First-principles data

Task: estimate the GGA-PBEsol result for Pb₃SnS₄ [C2/c].
Answer: energy difference ΔE with respect to the C2/m arrangement having 42% dissimilar-atom pairs -0.034 meV atom⁻¹